DFT results

| Formula | Space group | Case | Method | Remark | Result |
|---|---|---|---|---|---|
| MgTi$_2$Cr | P4/mmm | - | HSE06 | - | near-Fermi-level density of states (DOS, window half-width ≈ 0.2 eV) 0.342 states/eV per atom; mean Fermi speed 2.079 10⁵ m/s |
| Rb$_2$CdF$_2$I$_2$ | I4/mmm | -1.5% isotropic strain within the (001) plane | SOGGA | without LO-TO splitting | ω$_{max}$(Γ) 250 cm^-1 |
| Ti$_2$CoGa$_3$ | P4/mmm | - | LDA | - | net magnetization 0.06 μB per atom |
| Mg2CdZnTe4 | P-4m2 | +2% biaxial strain in the (110) plane | PET-OMAD-S (machine-learned potential) | - | average volume per atom 32.6 Å³ per atom |